DFT results

ωB97X-D3(BJ) gives gaseous SiFClBr⁻ (singlet, anion of: bromochlorofluorosilyl radical) a harmonic wavenumber (mode 1 of 6 in ascending order) of 124 cm-1, a harmonic wavenumber (mode 2 of 6 in ascending order) of 183 cm-1, a harmonic wavenumber (mode 3 of 6 in ascending order) of 247 cm-1, a harmonic wavenumber (mode 4 of 6 in ascending order) of 334 cm-1, a harmonic wavenumber (mode 5 of 6 in ascending order) of 416 cm-1 and a harmonic wavenumber (mode 6 of 6 in ascending order) of 749 cm-1. optB88-vdW//rev-vdW-DF2 gives the reaction Ir(EtCp)* → Ir* + (EtCp)* on Al/Ir-terminated IrAl(110) (remark: this method puts whole depositions too far uphill) a reaction energy (each species adsorbed separately) of 1.06 eV. rev-vdW-DF2 predicts that adsorbed BF + adsorbed H → adsorbed HF + adsorbed B over Mo(111) (remark: not checked against measurements) has a reaction energy (each species adsorbed separately) of 1.39 eV. r2SCAN+rVV10 gives HCOOH adsorbed on SiOCH model surface of methylated a-SiO2 (2.8 Si-CH3/nm², 1.4 OH/nm²) (1.45 nm² cell) (remark: one patch of a glass that a learned potential made; the slab may have a lower form) a change in the cell's dipole moment on adsorption (positive if its positive end points outward) of -0.09 e Å, a zero-point correction to the adsorption energy of 0.06 eV and a harmonic entropy of adsorption (250 °C, 1 bar) of -159 J/(mol K). r2SCAN meta-GGA predicts that an O atom (bonded to 2 In and 1 Zn; to 1 In, 1 Ga and 1 Zn without the defect; 2.05 Å from the defect) at an O vacancy holding one H (charge -1; as H on metal; the missing O was bonded to 1 In, 1 Ga and 1 Zn; nearest metals In at 1.7 Å, In at 2.0 Å, In at 2.3 Å, Zn at 2.3 Å and Zn at 3.7 Å) in amorphous In-Ga-Zn oxide (In:Ga:Zn = 5:1:6) (remark: such values missed their lab check; a learned potential made the glass; the structure isn't a minimum in HSE06; metals trap two of the electrons, and in HSE06 such forms are almost never as stable as charge +1) has a quadrupole coupling C_Q of ¹⁷O of 3.79 MHz and a field-gradient asymmetry η of 0.84. rev-vdW-DF2 predicts that CH3N(CH3)CH2CHCH2* → N(CH3)2* + CH2CHCH2* on Al-terminated θ-CuAl2(001) (remark: not checked against measurements) has a reaction energy (each species adsorbed separately) of -0.50 eV. ωB97M-V//ωB97X-D3(BJ) predicts that the loss of CF3 from Mo(CF3)F5 to give MoF5 in the gas phase (remark: not checked against measurements) has a bond dissociation energy at 0 K of 0.83 eV. PBEsol on r2SCAN geometries gives cobalt diffusion via vacancies in W2C in P-31m (on W's site, paired with a vacancy of W, rich limits set by the pure elements or spontaneous vacancies, ignoring other compounds) (remark: the same calculation in r2SCAN missed its lab check; a lower path may be missing; diffusion in real samples may be far faster) an activation energy of diffusion with equilibrium vacancies (W-rich) of 4.33 eV and an activation energy of diffusion with equilibrium vacancies (C-rich) of 4.22 eV. scalar-relativistic ωB97M-V predicts that an isolated pair of neutral P and Ba atoms (lowest electronic state found, relative to the separate atoms) (remark: not checked against measurements) has an interaction energy (0.25 Å apart) of 8705.2 eV, an interaction energy (0.3 Å apart) of 5790.4 eV, an interaction energy (0.35 Å apart) of 3921.2 eV, an interaction energy (0.4 Å apart) of 2744.0 eV, an interaction energy (0.45 Å apart) of 1991.5 eV and an interaction energy (0.5 Å apart) of 1492.4 eV. r2SCAN meta-GGA predicts that an O atom (bonded to 2 Ga and 2 Zn; to 1 Ga and 2 Zn without the defect; 3.44 Å from the defect) at an O vacancy holding one H (charge -1; as H on metal; the missing O was bonded to 2 In and 1 Ga; nearest metals In at 1.4 Å, In at 2.1 Å, Ga at 2.7 Å, Ga at 3.2 Å and Zn at 3.2 Å) in low-density a-InGaZnO4 model with ρ = 5.53 g·cm⁻³ (remark: such values missed their lab check; a learned potential made the glass; it may ionize in a larger cell; metals trap two of the electrons, and in HSE06 such forms are almost never as stable as charge +1) has a quadrupole coupling C_Q of ¹⁷O of -4.86 MHz and a field-gradient asymmetry η of 0.85. r2SCAN-D4/SMD//B3LYP-D4 gives aqueous Ge-O scission with F⁻ as the etching species (Ge(OGeH3)(OH)2-OGeH3 cluster for GeO2) (3 further explicit waters, etchant at 1 mol/L, associative path) (remark: this method missed its lab check; the change with temperature is unreliable) a log10 of the Eyring rate per bond in s⁻¹ (80 °C, 1 mol/L of etchant) of 3.3. r2SCAN meta-GGA gives a Zn atom (with a share of the trapped electrons; neighbours O at 1.96, 2.05 and 2.07 Å; nearest metal In at 2.67 Å; 2.99 Å from the defect) at interstitial H (charge -1; as a hydroxyl; nearest metals Ga at 2.4 Å, Zn at 2.6 Å, In at 2.9 Å, Zn at 3.0 Å and Zn at 3.0 Å) in amorphous In-Ga-Zn-O (In:Ga:Zn = 1:3:2) (remark: such values missed their lab check; a learned potential made the glass; metals trap two of the electrons, and in HSE06 such forms are almost never as stable as charge +1; includes a lasting rearrangement of the glass) a quadrupole coupling C_Q of ⁶⁷Zn of -17.2 MHz and a field-gradient asymmetry η of 0.61.